Computed values

gaseous VCp(OH)⁻, quintet, anion of: (cyclopentadienyl)(hydroxo)vanadium by ωB97X-D3(BJ) (remark: the ion is at best metastable) → shortest V-C distance (center to ligand) 2.341 Å, longest V-C distance (center to ligand) 2.354 Å, V-O distance 1.916 Å, Cp-V-O angle 136 degrees